Computed values

the gas-phase dissociative electron attachment e⁻ + CaMe2 → CaMe⁻ + CH3 / ωB97M-V//ωB97X-D3(BJ) (remark: not checked against measurements) / reaction threshold energy from thermochemistry at 0 K 1.37 eV
electron-induced dipolar dissociation of gaseous MoHF$_5$ into H⁻ and MoF$_5$⁺ / r²SCAN-D4//ωB97X-D3(BJ) (remark: not checked against measurements) / reaction threshold energy from thermochemistry at 0 K 10.39 eV